Calculated properties

Ra2CuPoO6 in Fm-3m, neutral V_Cu center, 40-atom supercell, referenced to the pure elements; mBEEF (remark: doubtful: it includes the strain energy of another functional's geometry); formation energy 2.99 eV
Hg2Zn2OF6 in Fd-3m, neutral Ar_i center, 44-atom supercell, referenced to the pure elements; GGA-PBEsol; formation energy 3.37 eV
Rb2NaRhBr6 in P-3m1, neutral F_i center, 30-atom supercell, referenced to the pure elements; SevenNet-0+D3(BJ) (machine-learned potential); formation energy -1.67 eV
K2CdPbO4 in P2/m, neutral V_Pb center, 32-atom supercell, referenced to the pure elements; GGA-PBEsol; formation energy 7.68 eV
Rh7Ga in Fm-3m, neutral B_i center, 32-atom supercell, Ga-rich conditions; SevenNet-0 (machine-learned potential); formation energy -0.31 eV
ZrFe10Si2 in C2/m, neutral Fe-on-Si antisite, 26-atom cell, from the pure elements; GGA-PBEsol (remark: doubtful: it relaxed to a cell whose proportions differ from the given one's by over 8%); formation energy 1.68 eV
NaNbS6 in Cc, neutral V_Na center, 32-atom supercell, referenced to the pure elements; HSE; formation energy 2.93 eV
Ca4Pd2N in I4/mmm, neutral V_N center, 35-atom supercell, referenced to the pure elements; MACE-MPA-0 (machine-learned potential); formation energy 1.34 eV
La4IrPdTe2 in P2/m, neutral Te_Ir center, 32-atom supercell, referenced to the pure elements; r2SCAN+SOC (remark: doubtful: it includes the strain energy of another functional's geometry); formation energy -2.05 eV
Sr2Pt4Zn3Al in P-4m2, neutral Zn vacancy (4-fold site), 40-atom cell, from the pure elements; mBEEF (remark: doubtful: it includes the strain energy of another functional's geometry); formation energy 1.69 eV
In4GaB2As7 in Imm2, neutral V_In center (site 1 of 2), 28-atom supercell, referenced to the pure elements; DFT-LDA (remark: doubtful: it includes the strain energy of another functional's geometry); formation energy 2.64 eV
Na3FeF6 in P21/c, neutral Fe vacancy, 40-atom cell, from the pure elements; r2SCAN+rVV10 (remark: doubtful: it includes the strain energy of another functional's geometry); formation energy 11.88 eV
Zr2Pd4ZnAl in P-3m1, neutral Zn vacancy, 72-atom cell, from the pure elements; DFT-LDA (remark: doubtful: it includes the strain energy of another functional's geometry); formation energy 2.13 eV
Si5C3 in I-42m, neutral V_Si center (3-fold site), 40-atom supercell, C-rich conditions; GGA-PBEsol (remark: doubtful: a label or description may not fit the structure that was computed); formation energy 2.37 eV
NbWSiC3 in P3m1, neutral Si_W center, 24-atom supercell, referenced to the pure elements; MACE-MPA-0 (machine-learned potential); formation energy -0.45 eV
MgY2Pt3Ge4 in P-4m2, neutral Pt_Ge center (site 2 of 3), 30-atom supercell, referenced to the pure elements; MS-B86bl (remark: doubtful: it includes the strain energy of another functional's geometry); formation energy 0.70 eV
Ba4Pd3 in I-43d, neutral Ba_i center, 28-atom supercell, Ba-rich conditions; BEEF-vdW (remark: doubtful: it includes the strain energy of another functional's geometry); formation energy 2.56 eV
ZrSn3S5Se3 in P3m1, neutral V_S center (site 4 of 5), 36-atom supercell, referenced to the pure elements; rev-vdW-DF2 (remark: doubtful: it includes the strain energy of another functional's geometry); formation energy 1.44 eV
Hf6CN2 in P-31m, neutral V_N center, 27-atom supercell, referenced to the pure elements; HSE (remark: doubtful: it includes the strain energy of another functional's geometry); formation energy 4.23 eV
Rh7Ni in Fm-3m, neutral V_Ni center, 32-atom supercell, Ni-rich conditions; HSE (remark: doubtful: it includes the strain energy of another functional's geometry); formation energy 2.06 eV
Hf4TiCN4 in I4/m, neutral C_N center, 30-atom supercell, referenced to the pure elements; SevenNet-0 (machine-learned potential); formation energy 1.51 eV
Pt5AgSi in P4/mmm, neutral V_Si center, 28-atom supercell, referenced to the pure elements; TM (remark: doubtful: it includes the strain energy of another functional's geometry); formation energy 4.16 eV
MgCd3Zn2O6 in Cm, neutral Cd-on-Zn antisite (site 1 of 2), 24-atom cell, from the pure elements; r2SCAN+D4; formation energy 1.20 eV
Ag4SnBi in F-43m, neutral H_i center, 24-atom supercell, referenced to the pure elements; r2SCAN+SOC (remark: doubtful: it includes the strain energy of another functional's geometry); formation energy 0.51 eV